Computed values

LAK run on ordered SrMg1.5Zn0.5P2 (P-3m1) finished: volumetric mass density = 3.19 g/cm³, formation energy ΔE_cp relative to the most competing phases = 2 meV per atom
r²SCAN+rVV10 run on Si3PS (C2/m) finished: volumetric mass density = 2.33 g/cm³, cohesive energy (E_coh) = 4.45 eV atom⁻¹
r²SCAN+rVV10 run on Cu2Hg2SnO5 (R-3m) finished: volumetric mass density = 8.79 g/cm³, formation energy ΔE_cp relative to the most competing phases = 233 meV per atom, cohesive energy (E_coh) = 3.51 eV atom⁻¹, density of states at the Fermi level = 0.39 per eV per atom
DFT-r2SCAN run on La2TiAu4O2 (I4/mmm) finished: volumetric mass density = 11.43 g/cm³, formation energy ΔE_cp relative to the most competing phases = 96 meV per atom, cohesive energy (E_coh) = 5.23 eV atom⁻¹, density of states at the Fermi level = 0.42 per eV per atom
DFT-r2SCAN run on LuIn3O6 (C2), no spin finished: volumetric mass density = 7.67 g/cm³, cohesive energy (E_coh) = 5.20 eV atom⁻¹
DFT-r2SCAN run on Y2Fe2GaGe2Si (Amm2) finished: volumetric mass density = 6.24 g/cm³, formation energy ΔE_cp relative to the most competing phases = 27 meV per atom, cohesive energy (E_coh) = 4.69 eV atom⁻¹, density of states at the Fermi level = 0.30 per eV per atom
DFT-r2SCAN run on Zn3HfO5 (Pnma) finished: volumetric mass density = 7.17 g/cm³, cohesive energy (E_coh) = 5.09 eV atom⁻¹
DFT-r2SCAN run on V2GaN MAX phase finished: volumetric mass density = 6.61 g/cm³, cohesive energy (E_coh) = 5.11 eV atom⁻¹, density of states at the Fermi level = 0.678 per eV per atom
DFT-r2SCAN run on Li2SrCr2Se5 (P-1) finished: volumetric mass density = 4.63 g/cm³, formation energy ΔE_cp relative to the most competing phases = 32 meV per atom, cohesive energy (E_coh) = 3.79 eV atom⁻¹
DFT-r2SCAN run on BaHfWO6 (P-1) finished: volumetric mass density = 7.32 g/cm³, formation energy ΔE_cp relative to the most competing phases = 68 meV per atom, cohesive energy (E_coh) = 6.83 eV atom⁻¹
DFT-r2SCAN run on NaNiO2 (C2/c) finished: volumetric mass density = 4.86 g/cm³, formation energy ΔE_cp relative to the most competing phases = 15 meV per atom, cohesive energy (E_coh) = 4.24 eV atom⁻¹; vs lab value: NaNiO2 (monoclinic low-temperature form, C2/m): density = 4.72 g/cm³
DFT-r2SCAN run on CuW2O6 (P4/mmm) finished: volumetric mass density = 7.54 g/cm³, formation energy ΔE_cp relative to the most competing phases = 230 meV per atom, cohesive energy (E_coh) = 5.92 eV atom⁻¹, density of states at the Fermi level = 0.28 per eV per atom
DFT-r2SCAN run on TaFeAl2 (P1) finished: volumetric mass density = 8.37 g/cm³, formation energy ΔE_cp relative to the most competing phases = 44 meV per atom, cohesive energy (E_coh) = 5.25 eV atom⁻¹, density of states at the Fermi level = 0.42 per eV per atom
DFT-r2SCAN run on Ca2LuY2Co5C5 (P-4m2) finished: volumetric mass density = 5.65 g/cm³, formation energy ΔE_cp relative to the most competing phases = 88 meV per atom, cohesive energy (E_coh) = 5.43 eV atom⁻¹, density of states at the Fermi level = 0.46 per eV per atom
DFT-r2SCAN run on AlGe3N5 (Cc) finished: volumetric mass density = 4.46 g/cm³, formation energy ΔE_cp relative to the most competing phases = 222 meV per atom, cohesive energy (E_coh) = 4.62 eV atom⁻¹
r²SCAN+U run on Ba3Ti4O9 (C2) finished: volumetric mass density = 5.73 g/cm³, formation energy ΔE_cp relative to the most competing phases = 57 meV per atom